r²SCAN+rVV10 gives a single Hf adatom at an A step (with a square microfacet) of Hf(0001) (remark: this method missed its lab check on barriers; the slab's magnetism may be an artefact) an upper-terrace diffusion barrier (hopping) of 0.059 eV, a step-edge diffusion barrier (hopping along the step's foot) of 0.697 eV, a step-edge crossing barrier for a downward hop, referenced to the adatom at the upper edge of 1.799 eV, a Schwoebel barrier for hopping over the step edge (descent saddle less terrace saddle) of 1.614 eV, an energy barrier for an adatom at the upper step edge to descend by exchange with a step-edge atom of 0.727 eV and a Schwoebel barrier for exchange at the step edge (descent saddle less terrace saddle) of 0.542 eV.

BEEF-vdW on rescaled rev-vdW-DF2 geometries gives F diffusion into the Ru(10-11) surface (1.5 F atoms/nm², from its most stable site up to 2.15 Å deep to that 2.15 to 4.3 Å deep) (remark: not checked against measurements; the saddle leads to a state with a displaced host atom; not the effective barrier, as the route passes a lower minimum that would trap the atom) an energy of the saddle point relative to the starting site, without zero-point energy of 0.21 eV.

LAK on r²SCAN geometries predicts that an O atom (bonded to 2 In and 1 Ga at 1.86 to 2.31 Å) in melt-quenched amorphous InGaZnO4 (quench rate 3 K/ps) (defect-free, quenched sample 6) (remark: such values missed their lab check; a learned potential made the glass) has a nuclear quadrupole coupling constant C_Q of ¹⁷O of -2.80 MHz.

HSE06 on r²SCAN+rVV10 geometries gives antipolar orthorhombic (Pbca) HfO2 with Lu on 6.25% of the cation sites and compensating vacancies on 1.56% of the O sites (clamped to the polar phase's (111) plane at -2% biaxial strain, in its own lowest orientation, one quasi-random Hf30Lu2O63 cell) (remark: not checked against measurements) an E_HOMO − E_HOMO(polar Pca2_1 film), anion-aligned of -0.09 eV and a conduction band minimum relative to that of the polar Pca21 film (aligned at the anions) of -0.08 eV.

r²SCAN molecular dynamics gives one impact of a neutral 15 eV Ar atom on p(2×2)-reconstructed Si(100) (initially bare, buckled dimers) after an uptake of 13.5 F atoms nm⁻² (incident along the normal, aimed at a point 0.1 Å from the middle of the widest gap between the top atoms, on a line that passes 1.44 Å from F 0.5 Å below the top and 0.89 Å from Si 3.5 Å below the top, slab at 0 K, depths below the host's highest atom, negative above it) (remark: one trajectory, not a mean) a kinetic energy carried by the projectile 51.2 fs into the trajectory of 8.75 eV, a kinetic energy carried by the projectile 62.1 fs into the trajectory of 4.78 eV, a kinetic energy carried by the projectile 67.8 fs into the trajectory of 2.56 eV, a kinetic energy carried by the projectile 94.8 fs into the trajectory of 0.33 eV, a kinetic energy carried by the projectile 184.8 fs into the trajectory of 1.49 eV and a kinetic energy carried by the projectile 247.8 fs into the trajectory of 2.22 eV.

r²SCAN+rVV10 gives a Hf atom (in C6H17HfN2O; bonded to 2 N and O, and to 2 O of the surface) of the adsorbed product of the step O-Hf(NEtMe)3* + H2O → O-Hf(NEtMe)2(OH)* + HNEtMe (earlier: Hf(NEtMe)4 binds at O-H and loses NEtMe as HNEtMe) on amorphous Ta2O5 bearing 4.7 OH groups per square nanometer (coverage 0.79 per nm²) (remark: one small patch, and a learned potential made the glass; the surface is metastable, as it has a lower form; the product may have lower forms) a min. Hf-N bond distance of 2.00 Å, a longest Hf–N bond length of 2.03 Å, a bond length d(Hf-O) of 2.06 Å, a shortest Hf(adsorbate)–O(surface) bond length of 2.15 Å, a maximum bond length r_max(Hf–O_surf) of 2.16 Å and a Δz above the uppermost heavy atom of the adsorbate-free surface of 0.1 Å.

r²SCAN+rVV10//rev-vdW-DF2 gives NiCp(NO) adsorbed on Al/Ni-terminated NiAl(110) precovered with 22.4 Ni per nm² (0.94 nm² cell) (remark: the same calculation in rev-vdW-DF2 missed its lab check on clean surfaces; the surface itself rearranges; may include the slab's own magnetism; the layer rearranges into a higher form than its reference, and a lower one may exist; an adsorbed state may be short-lived; it binds differently on the clean surface) an adsorption energy difference from the bare surface (positive if weaker) of -1.03 eV.

LAK on r²SCAN geometries predicts that an H atom (neighbours Ga at 1.59 Å (which has 3 O), Ga at 1.78 Å (4 O); nearest O at 2.31 and 2.48 Å) at an O vacancy holding two H (charge 0; as two H on metals; the missing O was bonded to 3 Ga; nearest metals Ga at 1.7 Å, Ga at 1.9 Å, Ga at 2.0 Å, Ga at 3.2 Å and Zn at 3.2 Å) in amorphous Ga-Zn-O with Ga:Zn = 5:1 (remark: such values missed their lab check, which had only other elements; a learned potential made the glass; includes a lasting rearrangement of the glass) has a C_Q(²H) of 0.105 MHz and an asymmetry parameter of the nuclear quadrupole interaction of 0.12.

r²SCAN ΔSCF on r²SCAN+rVV10 geometries predicts that a surface O atom (bonded to 3 Al; accepting an H bond from O; 2.9 Å below the adsorbate-free surface's top heavy atom) beside the adsorbed product of the step O-H* + Si2Cl6 → O-Si(SiCl3)Cl2* + HCl (SiCl3 = trichlorosilyl) on amorphous Al2O3 bearing 7.2 OH groups per square nanometer (coverage 0.90 per nm²) (remark: its lab check passed, but had no case like this; one small patch, and a learned potential made the glass; the surface is metastable, as it has a lower form; the product may have lower forms) has an O 1s core ionization energy (relative to the vacuum level of the surface with no adsorbate, calibrated using one experimental peak) of 535.95 eV, a binding energy offset of the oxygen 1s photoemission peak from the substrate's own peak of -0.08 eV, an initial-state contribution to the O 1s core-level shift relative to the substrate peak of -0.10 eV and a final-state contribution to the O 1s core-level shift relative to the substrate peak of 0.02 eV.

rev-vdW-DF2 gives CH3CH2O adsorbed on Mo(110) with an Cl precoverage of 8.9 nm⁻² (1.12 nm² cell) (remark: the layer rearranges into a higher form than its reference, and a lower one may exist) a net Bader charge of the adsorbate of -0.55 e, an adsorption-induced work function change of -0.49 eV and a highest-frequency harmonic mode of the adsorbate of 3063 cm⁻¹.

transition-state theory on r²SCAN+rVV10 gives the reaction N2H4 → NH2* + NH2* (dissociative adsorption) on bare Cu(110) (1.08 nm² cell) (remark: this method missed its lab check on barriers; a structure isn't fully relaxed) a log10 of the rate constant in s⁻¹ from the adsorbed state at 100 °C of 3.6, a log10 of the rate constant in s⁻¹ from the adsorbed state at 200 °C of 5.8, a log10 of the rate constant in s⁻¹ from the adsorbed state at 300 °C of 7.2 and a log10 of the rate constant in s⁻¹ from the adsorbed state at 400 °C of 8.2.

r2SCAN meta-GGA gives a Zn atom (bonded to 3 O and 1 H; to 4 O without the defect; 1.67 Å from the defect) at an O vacancy holding one H (charge -1; as H on metal; the missing O was bonded to 4 Zn; nearest metals Zn at 1.7 Å, Zn at 1.8 Å, Zn at 2.3 Å, Zn at 3.2 Å and Zn at 3.4 Å) in amorphous In-Zn-O with In:Zn = 1:2 (remark: not checked against measurements; a learned potential made the glass; it may ionize in a larger cell; metals trap two of the electrons, and in HSE06 such forms are almost never as stable as charge +1; includes a lasting rearrangement of the glass; without the cell's charged background, about 0.2 eV higher per unit of positive charge; with the core hole its sign may differ) an initial-state ΔBE(Zn 1s) vs. the Zn mean in the defect-free film of 0.42 eV and an initial-state Zn 1s core-level binding energy shift relative to the same atom in the defect-free structure of 0.74 eV.

LAK on r²SCAN geometries gives an O atom (bonded to 1 Ga and 2 Zn; to 1 In, 1 Ga and 1 Zn without the defect; 2.76 Å from the defect) at interstitial H (charge -1; as H on metal; nearest metals Zn at 1.7 Å, In at 1.9 Å, Zn at 2.6 Å, In at 3.2 Å and In at 3.3 Å) in amorphous In-Ga-Zn oxide (In:Ga:Zn = 5:1:3) (remark: such values missed their lab check; a learned potential made the glass; usually not the lowest form at this charge; includes a lasting rearrangement of the glass) a nuclear quadrupole coupling constant C_Q of ¹⁷O of 4.20 MHz.

PBEsol on HSE06 geometries gives Ti(Hf)-H(i) in o-HfO2 (space group Pca2_1, no. 29) (charge -2, spin 1/2, about C1 symmetry, nucleus: Ti with 7 O at 2.08 to 2.47 Å, part of the defect and with the most spin) (remark: transition-metal guests' couplings missed their lab check; the electron may be partly the host's own; the orbital term is left out, and may be large) an axial component of the ⁴⁷Ti hyperfine tensor, (A∥ − a_iso)/2 of 15.0 MHz.

HSE06 hybrid DFT predicts that Cd(Ge) in tetragonal GeO2 (in its lowest form at each charge) (remark: not checked against measurements) has a charge-state transition level (0/−1) referenced to the VBM of 0.72 eV, a pressure coefficient of the (0/-1) transition level relative to the valence band maximum of 23 meV/GPa and a pressure coefficient of the (0/-1) transition level relative to the conduction band, as depth below the CBM of 30 meV/GPa.

r²SCAN+rVV10 gives the reaction Ge-Se + NH3 → Ge-NH2 + H-Se of one molecule with one Ge-Se bond in GeSe2 (amorphous) (at one 2.4 Å bond picked for a low transition state, with the attacked Ge bonded to 4 Se, and the leaving Se to 2 Ge at an angle of 79° to the bond) (remark: not checked against measurements; a learned potential made the glass) an encounter complex energy relative to the infinitely separated molecule and glass of -0.53 eV.

r²SCAN+rVV10 predicts that the band of the C-C stretch of CH bonded to two C and Hf (the lower in wavenumber of 2 such; 2 modes per cell) at the reacting site after the step O-H* + HfCp2Cl2 → O-Hf(C5H5)2Cl* + HCl on α-cristobalite SiO2(101) with 4.9 single silanols per nm² (1.6 nm² cell) (remark: not checked against measurements; the product may have lower forms) has an integrated IR absorption intensity per cell, polarised along the surface normal of 2.2 km/mol.

r2SCAN meta-GGA gives N on S's site next to a vacancy of W in 2H-WS2 (space group P63/mmc) (2H polytype, at the measured lattice, charge 0, Cs symmetry, atom: the defect's N, with 1 S and 2 W as neighbours) a maximum eigenvalue of the atom's 3×3 on-site Hessian block (all other atoms frozen) of 19.8 eV/Å², an on-site IFC (intermediate axis, other atoms fixed) of 11.7 eV/Å² and a minimum principal value of the onsite force-constant tensor Φ_ii (all other atoms clamped) of 4.97 eV/Å².

r²SCAN with semicore states gives an O atom (bonded to 3 In and 1 Ga at 1.85 to 2.26 Å) in amorphous In-Ga-O with In:Ga = 3:1 (defect-free, quenched sample 8) (remark: such values missed their lab check; a learned potential made the glass) a nuclear quadrupole coupling constant C_Q of ¹⁷O of -2.99 MHz.

r²SCAN on HSE06 geometries predicts that Al(Sn)-Al(Sn) in rutile SnO2 (charge 0, spin 1, about C1 symmetry, nucleus: Al with 6 O at 1.84 to 2.12 Å, part of the defect, 2.12 Å from the atom with the most spin) (remark: the sign means little, as η is near 1) has a ²⁷Al nuclear quadrupole coupling constant (NQCC) of 3.79 MHz.

RPBE on rescaled rev-vdW-DF2 geometries predicts that substitutional Pd on one Al site 5.4 Å below the Al-terminated Al3Ti(110) surface (remark: the same calculation in rev-vdW-DF2 missed its lab check on pure metals) has an energy to replace one aluminum atom with palladium using the elemental solids as reservoirs of -0.21 eV.

PBEsol + non-self-consistent spin-orbit coupling on rescaled r²SCAN geometries gives a free-standing 1.08 nm thick (0001) film of Os (space group P63/mmc) (5 atomic layers, with 7.7 F atoms/nm² adsorbed in an ordered layer on the top face, 300 K, current along [11-20]) (remark: not checked against measurements) a ballistic conductance normalised to width of 14.1 G₀/nm, a specific ballistic conductance G_b/A of 1.02 ×10¹⁵ S/m², a ratio of ballistic conductance per cross-sectional area to that of the bulk of 0.902, a σ/σ_bulk in the constant relaxation time approximation with τ = τ_bulk of 0.603 and a ballistic conductance relative to the clean film along the same crystal direction of 0.676.

HSE06 hybrid DFT predicts that Nb substituting for Te in free-standing monolayer 2H-MoTe2 (remark: a lower bound, as the guest's own compounds aren't counted; not checked against measurements) has a defect formation energy in the neutral charge state, Mo-rich limit, bulk bcc Nb as the Nb reservoir of 2.60 eV and a defect formation energy in the neutral charge state, Te-rich limit, bulk bcc Nb as the Nb reservoir of 3.10 eV.

PBEsol on r²SCAN geometries predicts that Si migration by the vacancy mechanism in RuTi (space group Pm-3m) (on Ru's site, paired with a vacancy of Ru, rich limits set by the pure elements or spontaneous vacancies, ignoring other compounds) (remark: the same calculation in r2SCAN missed its lab check; a structure wasn't relaxed in its final electronic state; an upper bound; diffusion in real samples may be far faster) has a Ru-rich activation energy for diffusion via equilibrium vacancies of 6.53 eV and a Ti-rich activation energy for diffusion via equilibrium vacancies of 5.02 eV.